Simulation summary

1. La₂Pt₃Si₅ (Ibam): DFT (r2SCAN) formation energy -1.06 eV/atom